First-principles data

crystal  space group  system  functional  remark  highest-frequency Γ mode without LO–TO splitting [cm^-1]
K2CdGeS4  C2  -  r²SCAN+D3(BJ)  without LO-TO splitting  390
Mg4Nb2O9  P63/m  -  SevenNet-l3i5+D3(BJ) (machine-learned potential)  without LO-TO splitting  807
Sr2PtAu  P4/mmm  -  PET-OMat-S (machine-learned potential)  without LO-TO splitting  154
LuScGe2O7  C2  cell parameters taken from LaScGe2O7  hybrid DFT (HSE06)  without LO-TO splitting  908
TiNb2CN2  P-3m1  -  PET-OMAD-S (machine-learned potential)  without LO-TO splitting  647
Na6S2Se  I4/mmm  -  DFT (PBEsol)  without LO-TO splitting  257
MgGdCu2  Fm-3m  -  DFT (PBEsol)  without LO-TO splitting  227
PNS  P32  -  r²SCAN+D4  without LO-TO splitting  1212
Na2ClBr  R-3m  -  DFT (PBEsol)  without LO-TO splitting  207
CaH4S2Br2  C2/m  -  DFT (PBEsol)  without LO-TO splitting  2446
Mg2YPt2  I4/mmm  -  MACE-MPA-0 (machine-learned potential)  without LO-TO splitting  341
Mg8SeSTe6  Pm  +2% [010] uniaxial strain, lateral dimensions fixed  DFT (PBEsol)  without LO-TO splitting  305